Computed values

Ag3 Sc3 Se8 Zr1 [R-3m, No. 166]
functional: DFT-r2SCAN
V_zz(Zr): 0.175 ×10²¹ V/m²
Zr-site field-gradient asymmetry parameter: 0.00
magnitude of C_Q(Zr): 0.745 MHz
position of the highest-frequency peak in the zirconium NQR spectrum: 0.224 MHz